DFT results

Within r2SCAN meta-GGA, Sr2Cu4Zn5 in Fmmm is found to have a net magnetic moment μ of 0.00 μB per atom.

Within r2SCAN+rVV10, Ag2I3Br in P-1 is found to have a bulk modulus B of 25 GPa.

CaB2C6 in Fmm2 was studied in r2SCAN meta-GGA, where its theoretical density equals 2.16 g cm⁻³ and its E_hull (compound itself excluded from the hull) equals 48 meV/atom.

Within HSE06 hybrid DFT, normal spinel MgAl2O4 is found to have a computed bandgap of 7.18 eV.